Simulation summary

OH⁻ attack on a Si(OH)3-OSi(OH)3 cluster representing SiO2 with Si–O bond rupture in aqueous medium, 1 M etchant, 6 more waters treated explicitly, associative channel, distinct from the lowest-lying path found by ωB97M-V/SMD//B3LYP-D4 (remark: this method missed its lab check) -> Gibbs free energy barrier at 25 °C (largest rise from the reactants or any preceding minimum) 68.2 kJ mol⁻¹
lone cobalt atom on a free-standing one-layer 1H-WSe2 membrane with a top-side Se vacancy dimer, at the saddle point for penetration through the sheet by r²SCAN+rVV10 -> height above the mid-plane of the sheet -3.56 Å, Q_B(Co) 0.30 e, m_Hirshfeld(Co) 2.47 Bohr magnetons, net spin moment 3 Bohr magnetons, nearest-neighbour Co–Se distance 2.44 Å, sheet deformation energy 0.02 eV
interstitial H near the interface of Si3N4 on the polar faces of GaN, 1.8 Å into the amorphous Si3N4 from interface 2, the N face, (000-1), of GaN against Si3N4, bonded to 1 N at charge +1, bonded to 1 Si at charge -1, Fermi level at the VBM of GaN, against H2 molecules by HISS (remark: one site in one model; the H stays a proton, with its electrons on the stack's own atoms; not checked against measurements) -> formation energy of the defect with charge q = 0 0.08 eV
reaction Ir(C2H4)2Cp(g) + 1/4 CH3OH(g) → Ir(s) + CpH(g) + 2 C2H4(g) + 1/4 CO(g) by ωB97M(2) with measured sublimation enthalpies (remark: the same calculation in ωB97M-V missed its lab check) -> Δ_rH(298 K) 1.14 eV
the reaction SiF* → F* + Si* on Si-terminated C49-TiSi2(021) (axes a < c < b) by rev-vdW-DF2 (remark: not checked against measurements) -> ΔE_rxn (species adsorbed separately) 0.23 eV
reaction Ni(CH2CHCH)(Cp)* → Ni(Cp)* + CH2CHCH* on Al/Ni-terminated NiAl(110) by RPBE//rev-vdW-DF2 -> energy barrier for the surface reaction from the adsorbed initial state 0.13 eV
a free-standing (001) film of 3 cation layers cut from polar orthorhombic (Pca21) ZrO2, polar axis c, with 1 × (OH⁻ added on the positive face and H⁺ added on the negative face) per 27 Å² cell by HSE06 on r²SCAN+rVV10 geometries (remark: not checked against measurements) -> specific surface energy (mean of both faces, relative to the crystal and free H2O at 0 K) 1.16 J m⁻², relative energy ΔE taking the bulk m-phase (P21/c) and isolated H2O at 0 K as zero 705.2 meV per cation, ΔE_bulk of the parent phase relative to the m-phase (P21/c) 62.7 meV per cation
Ru(0001)-(2×2) with 0.25 ML of O in hcp sites, surface Ru atom (bonded to 9 Ru, and to N of the adsorbate; 1.2 Å below the adsorbate-free surface's top heavy atom) beside intact adsorbed aniline, at a coverage of 0.99/nm² by r²SCAN ΔSCF on r²SCAN+rVV10 geometries (remark: its lab check passed, but had no case like this) -> Ru 3d5/2 core-level binding energy relative to E_F (calibrated against one experimental peak) 279.68 eV, Ru 3d5/2 core-level shift with respect to the substrate line -0.31 eV, initial-state contribution to the Ru 3d5/2 core-level shift relative to the substrate peak -0.29 eV, final-state (screening) contribution to the Ru 3d5/2 binding energy shift from the substrate line -0.02 eV
a-InGaZnO4 obtained at a quenching rate of 270 K ps⁻¹, Zn atom (bonded to 4 O; 2.67 Å from the defect) at an O vacancy holding one H (charge +1; as H on metal; the missing O was bonded to 1 In, 1 Ga and 1 Zn; nearest metals Ga at 2.0 Å, In at 2.1 Å, Zn at 2.7 Å, In at 3.1 Å and Ga at 3.4 Å) by HSE06 on r²SCAN geometries (remark: such values missed their lab check; a learned potential made the glass; the sign means little, as η is near 1) -> ⁶⁷Zn quadrupole coupling C_Q (eQV_zz/h) -28.0 MHz
BH2OH* → BH2* + OH* on Mo(111) by r²SCAN+rVV10//rev-vdW-DF2 (remark: the same calculation in rev-vdW-DF2 missed its lab check) -> energy barrier for the surface reaction from the adsorbed initial state 0.36 eV, transition-state energy referenced to the vapor-phase reactant -1.83 eV
α-quartz SiO2(0001) with a geminal silanol density of 9.7 nm⁻², etch step (*O)2SiF(OH) + HF(g) → (*O)2SiF2 + H2O(g) (HF replacing OH), simulation cell of 1.44 nm² by rev-vdW-DF2//r²SCAN+rVV10 (remark: r2SCAN+rVV10 missed its lab check on barriers) -> reaction barrier measured from the adsorbed initial state 0.99 eV, TS energy relative to isolated reactants 0.45 eV, E_a,rev (from adsorbed products) 0.58 eV
m-Hf0.5Zr0.5O2 (010) slab in vacuum (P21/c, 6 cation layers), clean slab, biaxial strain ε = -1.5%, Hf planes alternating with Zr planes by r²SCAN+rVV10 (remark: not checked against measurements) -> specific surface energy (mean of both faces, relative to the equally strained crystal) 1.68 J m⁻², energy with respect to strain-free monoclinic bulk (P21/c) 463.2 meV per cation, E_bulk(parent crystal, same strain) − E_bulk(monoclinic P21/c, unstrained) 12.1 meV per cation, magnitude of the vacuum potential step across the slab 0.03 eV